Formula, Symmetry, Method, Remark, ΔE_mix vs. Pm-3m TiCo and Pm-3m MnCo [meV per atom]
TiMn3Co4, Im-3m, RPA@PBEsol, doubtful: it includes the strain energy of another functional's geometry, -80.17